formula, symmetry, system, method, remark, change in volume [%]
CuCrTe2, R-3m, under 6 GPa, PBEsol, -, -16.42
Cu12Zn3Sn, P4/mmm, at 16 GPa, r²SCAN, -, -8.641
ordered Sn0.375Si0.625C, P3m1, under 1 GPa, r²SCAN+rVV10, -, -1.024
Cr2MoSe4Te2, P3m1, under 1.5 GPa, r²SCAN+rVV10, not the ground state; doubtful, -3.601
Cd2WNbN4, P-6m2, under 10 GPa, r²SCAN, -, -3.925
COS, R3m, at 8 GPa, HSE06+D3, -, -35.54
sodium lanthanum titanate (NaLaTi2O6), P4/mmm, under 7.5 GPa, r²SCAN, -, -3.495
ordered Hf1.5Zr1.5N, R32, under 3 GPa, r²SCAN, -, -1.900
PbNbNO2, P4/mmm, under 6 GPa, r²SCAN, -, -2.728
HfZrTi2N4, R3m, at 3 GPa, r²SCAN, -, -1.056
C4H8N3O4As, P1, under 2 GPa, r²SCAN+D3(BJ), -, -9.359
C28H22O2S4, P21/c, under 0.5 GPa, r²SCAN+D3(BJ), -, -3.919
Pb2Zn3S5, R3m, under 1.5 GPa, HSE06, -, -2.893
CsLuCl2Br2, R3m, under 2 GPa, r²SCAN, -, -6.529
Zr3Pd4In2, P-3m1, under 6 GPa, r²SCAN, -, -3.993
Mn8Co10NiPd, I4/mmm, under 5 GPa, PBEsol, -, -2.235
Ga3BP4, I-42m, under 3 GPa, r²SCAN, -, -2.723
La2BiAs, P4/mmm, at 0.5 GPa, r²SCAN, -, -0.847
Cr4Al2SiC, P-6m2, under 6 GPa, PBEsol, -, -3.486
MgCdZn5O7, R3m, at 2.5 GPa, r²SCAN, -, -1.740
ZnV2O4, I41/amd, under 2 GPa, PBEsol, -, -1.004
La2Ir3GaSi4, P-4m2, under 6 GPa, r²SCAN, -, -3.598
Pb2NbTaO6, P4/mmm, at 8 GPa, r²SCAN, -, -3.650
CePtPO, P4/nmm, under 4 GPa, r²SCAN, -, -3.369
Cu2HgSnS4, I-42m, under 2 GPa, r²SCAN, -, -2.609
Au6Al, R-3, under 15 GPa, r²SCAN, -, -8.582
r-boron nitride, R3m, under 4.5 GPa, r²SCAN+rVV10, -, -8.085
tetragonal perovskite strontium tin oxide, -, under 3 GPa, HSE06, -, -1.769
AlBNSb, P3m1, at 4 GPa, r²SCAN+rVV10, -, -4.574
Cd6BeS3Te4, R3m, under 2 GPa, HSE06, -, -3.726
Na3InCl6, R3, under 4 GPa, HSE06, -, -11.97
HfTi5C4, P3m1, at 12 GPa, r²SCAN, -, -6.826